Within r²SCAN+rVV10, monoclinic intermetallic Li8BaCd in C2/m is found to have an enthalpy of formation of 0.0 eV atom⁻¹.

Within HSE, double perovskite Ba2InO6Ta is found to have an enthalpy of formation of -2.8 eV atom⁻¹.